Within RPBE//rev-vdW-DF2, SiHCl3/NiSi2(111) (Si termination, PF3 precoverage 1.7 nm⁻²) (1.15 nm² cell) (remark: the same calculation in rev-vdW-DF2 missed its lab check on clean surfaces) is found to have an adsorption energy (negative if bound) of 0.22 eV and a change in adsorption energy from the clean surface (positive if weaker) of -0.01 eV.
Al(C2H5)3 adsorbed on the Al-terminated Al3Ta(110) surface pre-covered by 5.0 I nm⁻² (1.4 nm² cell) was studied in RPBE//rev-vdW-DF2 (remark: the same calculation in rev-vdW-DF2 missed its lab check on clean surfaces; an adsorbed state may be short-lived), where its adsorption energy (negative if bound) equals 0.29 eV.